Simulation summary

Compound & Symmetry & System & Method & Electronic density of states near the Fermi level (within about 0.4 eV) [states/eV per atom] \\
\hline
orthorhombic Cd$_{3}$HgAs$_{8}$ & #21 & - & vdW-DF3-opt2 & 0.107 \\
tetragonal La$_{2}$Ag$_{4}$InGa$_{3}$ & #115 & neutral La monovacancy, 30-atom cell & HSE06 & 0.456 \\